{"compound": "Ca2Ga2I", "space_group": "P63/mmc", "method": "r2SCAN+rVV10", "mass density [g/cm^3]": 4.30, "energy above the lowest-energy combination of other phases [meV atom⁻¹]": -34, "cohesive energy (E_coh) [eV atom⁻¹]": 3.38, "DOS at EF [per eV per atom]": 0.23}
{"compound": "orthorhombic InO(OH)", "space_group": "Pmn21, #31", "method": "r2SCAN", "mass density [g/cm^3]": 6.13, "measured": "density = 6.25 g/cm³ (X-ray density)"}
{"compound": "tetragonal calcium magnesium bismuth hydride Ca2MgBiH4", "space_group": "P4/mmm, #123", "method": "PBE", "mass density [g/cm^3]": 4.20, "energy above the lowest-energy combination of other phases [meV atom⁻¹]": 37, "cohesive energy (E_coh) [eV atom⁻¹]": 2.57, "DOS at EF [per eV per atom]": 0.10}
{"compound": "ε-ZrH2", "method": "r2SCAN", "mass density [g/cm^3]": 5.64, "energy above the lowest-energy combination of other phases [meV atom⁻¹]": -58, "cohesive energy (E_coh) [eV atom⁻¹]": 4.09, "DOS at EF [per eV per atom]": 0.18, "measured": "density = 5.61 g/cm³ (fct), cohesive energy = 4.19 eV per atom"}
{"compound": "Na5H(OH)4", "space_group": "Cm", "method": "r2SCAN", "mass density [g/cm^3]": 2.10, "cohesive energy (E_coh) [eV atom⁻¹]": 3.27}
{"compound": "triclinic SrSiHF7", "space_group": "P1, #1", "method": "r2SCAN", "mass density [g/cm^3]": 3.11, "energy above the lowest-energy combination of other phases [meV atom⁻¹]": 39, "cohesive energy (E_coh) [eV atom⁻¹]": 4.83}
{"compound": "tetragonal Sr3CaPt2 intermetallic", "space_group": "P-4m2, #115", "method": "r2SCAN+rVV10", "mass density [g/cm^3]": 6.14, "energy above the lowest-energy combination of other phases [meV atom⁻¹]": 26, "cohesive energy (E_coh) [eV atom⁻¹]": 4.06, "DOS at EF [per eV per atom]": 0.13}
{"compound": "Rb2Cu2TiSe4", "space_group": "P42/nnm", "method": "r2SCAN+rVV10", "mass density [g/cm^3]": 4.86, "energy above the lowest-energy combination of other phases [meV atom⁻¹]": -70, "cohesive energy (E_coh) [eV atom⁻¹]": 3.97}